First-principles data

alpha-quartz SiO2 (P3221), C on O's site next to C on Si's site, charge -1, spin 1/2, about C1 symmetry, nucleus: O with 1 C at 1.42 Å and 1 Si at 1.61 Å, 2.41 Å from the atom with the most spin by DD-PBE0 on HSE06 geometries (remark: this charge is never the stable one) => isotropic ¹⁷O hyperfine constant A$_{iso}$ -25.6 MHz, A$_{dip}$(¹⁷O) (A∥ = A$_{iso}$ + 2A_dip) -2.67 MHz, nuclear quadrupole coupling constant of ¹⁷O -10.1 MHz, N↑ − N↓ in the atom's Voronoi cell 0.017 electrons
monoclinic hafnium(IV) oxide (#14), Ta$_{Hf}$, charge 0, spin 1/2, about C1 symmetry, nucleus: O with 1 Ta at 2.14 Å and 3 Hf at 2.17 to 2.27 Å, 2.14 Å from the atom with the most spin by DD-PBE0 on HSE06 geometries => isotropic ¹⁷O hyperfine constant A$_{iso}$ 1.51 MHz, A$_{dip}$(¹⁷O) (A∥ = A$_{iso}$ + 2A_dip) -3.92 MHz, nuclear quadrupole coupling constant of ¹⁷O -1.14 MHz, N↑ − N↓ in the atom's Voronoi cell 0.039 electrons